[transition-state theory on RPBE//r2SCAN+rVV10] α-cristobalite SiO2(101) with 4.9 single silanols per nm², reaction O-Sn(tBu)(NMe2)2* + H2O → O-Sn(tBu)(NMe2)(OH)* + HNMe2 (co-reactant's ligand exchange; following O-H* + Sn(tBu)(NMe2)3 → O-Sn(tBu)(NMe2)2* + HNMe2; the grafted Sn is bonded to one O of the surface), 1.63 nm² cell (remark: r2SCAN+rVV10 missed its lab check on barriers): log10 of the rate constant of crossing the barrier in s⁻¹ (from the adsorbed state, 300 °C) = 8.7, log10 of the rate constant of crossing the barrier in s⁻¹ (from the adsorbed state, 400 °C) = 9.1